| formula | space group | system | method | remark | result |
|---|---|---|---|---|---|
| NbInTlRbTe4 | I222 | fixed CsTlInNbTe4 cell | r²SCAN | - | nearest-neighbor distance averaged over all atoms 2.965 angstrom; average distance from the Rb site to its 14 nearest neighbors 4.089 angstrom |
| ScAlTe3 | P21/m | - | GGA-PBEsol | - | volume per atom 31.6 Å^3/atom |
| Sc2AsTe | P6_3/mmc | - | optB88-vdW | - | volume per atom 23.1 Å^3/atom |
| Hg3BeTe4 | I-42m | - | HSE | - | lattice parameter a 6.325 angstrom; unit-cell parameter c 12.58 angstrom; calculated density 7.400 g/cm^3; nearest-neighbor distance averaged over all atoms 2.602 angstrom |
| Ni2LaSi | R-3m | - | PBEsol+SOC | - | density of states within about 0.2 eV of the Fermi energy 0.734 states/eV per atom |
| Cu2GaBS4 | I-42m | - | MACE-MPA-0 (machine-learned potential) | - | B0 89 GPa |
| Al2SSe2 | Imm2 | fixed Ga2SSe2 cell | DD-RSH-CAM | - | calculated energy gap 3.77 eV |
| TiCuAl6 | Fm-3m | - | PET-OMAD-S (machine-learned potential) | - | B0 76 GPa |
| anti-CdCl2-type diyttrium carbide | - | -1.6% biaxial strain parallel to (0001) | PET-OMAD-S (machine-learned potential) | - | lowest q = 0 optical phonon frequency ν_opt (minus sign if imaginary) 132.9 1/cm |
| SrPt3Si2 | P6/mmm | - | SevenNet-0 (machine-learned potential) | without LO-TO splitting | maximum zone-center phonon frequency (no LO-TO splitting) 309 1/cm |
| Cu2BaTe2 | P-3m1 | fixed SrCu2Te2 cell | SevenNet-l3i5 (machine-learned potential) | without LO-TO splitting | maximum zone-center phonon frequency (no LO-TO splitting) 152 1/cm |
| ilmenite-type ZnSnO3 | R-3 | +2.4% uniaxial strain along [0001] | WC | - | E_strained − E_unstrained 3.322 meV atom⁻¹; uniaxial stress (+ tensile, − compressive) 3.841 GPa |
| Sn2CN4 | Aea2 | - | HSE | - | calculated smallest direct gap 3.023 eV |
| Al4Ti2Ta | I4/mmm | - | LDA | - | density of states within about 0.2 eV of the Fermi energy 0.552 states/eV per atom |
| GaGe2Sb | I-42d | - | PBEsol+D3(BJ) | doubtful: it includes the strain energy of another functional's geometry | formation energy from the elements 0.07 eV/atom |
| GaSb | R-3m | +1% uniaxial strain along [0001] | BEEF-vdW | - | density of states within about 0.2 eV of the Fermi energy 0.054 states/eV per atom; E_strained − E_unstrained 0.722 meV atom⁻¹; uniaxial stress (+ tensile, − compressive) 0.780 GPa |